{"formula": "monoclinic YScSi2O7", "sg": "C2", "xc": "r²SCAN", "conduction-band effective mass [m₀]": 2.03}
{"formula": "orthorhombic SnSrTi2O6 (tin strontium titanium oxide)", "sg": "Amm2", "xc": "PBE", "conduction-band effective mass [m₀]": 0.93}
{"formula": "monoclinic TiSiN2O", "sg": "Cc", "case": "at p = 8 GPa", "xc": "MS2", "remark": "doubtful", "conduction-band effective mass [m₀]": 2.33}
{"formula": "cubic SnTe2O6", "sg": "Pa-3", "xc": "PBE", "conduction-band effective mass [m₀]": 0.50}
{"formula": "In2GaAlS6", "sg": "P-6m2", "xc": "LDA", "conduction-band effective mass [m₀]": 0.10}
{"formula": "tetragonal Al2AsSb", "sg": "P-4m2", "xc": "LDA", "conduction-band effective mass [m₀]": 0.09}
{"formula": "monoclinic Ge3Si3N8", "sg": "Pm", "case": "+1.6% biaxial strain parallel to (010)", "xc": "PBEsol", "conduction-band effective mass [m₀]": 0.35}
{"formula": "HfNiSi", "sg": "F-43m", "xc": "WC", "conduction-band effective mass [m₀]": 0.61}